crystal  case  theory  remark  IP [eV]
Bi3SbTe6  sheet, +1.2% biaxial strain in its plane  PBEsol  -  5.30
ordered W0.5Mo0.5S2  two-dimensional (2D) nanosheet, in-plane strain: +1%, biaxial  PBEsol  -  5.82
zirconium disulfide (ZrS2)  two-dimensional (2D) nanosheet  PBEsol  -  6.38
Sb2Se2Te  two-dimensional (2D) nanosheet  rev-vdW-DF2  doubtful  4.31
ZrSn2PtSe8  two-dimensional (2D) nanosheet  PBE0@PBE  -  6.50
MoSSe  two-dimensional (2D) nanosheet, uniaxially strained in-plane by -1.5%, normal to a shortest lattice vector  r2SCAN+rVV10  doubtful  6.20
PtPdS4  sheet, +1.5% biaxial strain in its plane  PBE  -  6.25
gallium(II) sulfide (GaS)  two-dimensional (2D) nanosheet  PBEsol  -  6.01
CrPSe4  two-dimensional (2D) nanosheet, in-plane strain: +6%, biaxial  LDA  -  5.54
HgGeS2  two-dimensional (2D) nanosheet, same cell size and shape as HgGeSe2  r2SCAN+rVV10  doubtful  6.12
ordered Hf0.5Zr0.5Se2  two-dimensional (2D) nanosheet, uniaxially strained in-plane by +2.4%, normal to a shortest lattice vector, remaining dimensions unchanged  PBE  -  5.52
indium monoselenide (InSe)  two-dimensional (2D) nanosheet  PBEsol  -  6.01
Ge2PBr  two-dimensional (2D) nanosheet, uniaxial strain of +2.4% parallel to the shortest primitive vector, no Poisson relaxation  PBE  -  5.52
gallium telluride (GaTe)  two-dimensional (2D) nanosheet  r²SCAN  -  5.50
HgVSe2S  sheet, on the lattice of HgPSe2S  PBE  -  5.25
MgAu2SiS4  two-dimensional (2D) nanosheet  PBE  -  5.41
ordered In0.5Ga0.5S  two-dimensional (2D) nanosheet, same cell size and shape as InGaSe2  PBEsol  doubtful  6.10
Ga2SeS  sheet  PBEsol  -  6.02
BiSbSeTe2  sheet, +1.5% uniaxial strain in its plane, at right angles to a shortest lattice vector  PW91  -  5.07
ordered CdS0.5Se0.5  two-dimensional (2D) nanosheet  PBE  doubtful  4.84
HfSn2Se6  two-dimensional (2D) nanosheet  optB88-vdW  -  6.44
germanium selenide (GeSe)  two-dimensional (2D) nanosheet, uniaxial strain of +2.4% parallel to the shortest primitive vector, no Poisson relaxation  HSE06@PBE  -  4.67
Bi2SeTe2  two-dimensional (2D) nanosheet  RPBE  -  5.41
HfSSe  sheet  HSE06  doubtful  6.17
SnSeS  sheet, +3% biaxial strain in its plane  RPBE  -  6.39
PbBr2  sheet  HSEsol  -  7.77
Ge2SSe  sheet  PBE  -  4.75
PbI2  sheet  HSE06  -  6.83
CuGaBr4  two-dimensional (2D) nanosheet, in-plane strain: +2%, biaxial  HSE06  -  6.24
GeBi2Te4  two-dimensional (2D) nanosheet  MS2  doubtful  4.76
ordered SnS0.5Se1.5  two-dimensional (2D) nanosheet  LDA  doubtful  6.18
GeBiSbTe4  sheet, +0.75% uniaxial strain along a shortest lattice vector  PBE  -  5.09